PBEsol+SOC predicts that Ru2BaSb2 in I4/mmm, No. 139 (remark: doubtful: it includes the strain energy of another functional's geometry) has an enthalpy of formation of -0.40 eV per atom.

PBEsol gives AlScCO in R-3m, No. 166 an enthalpy of formation of -1.77 eV per atom.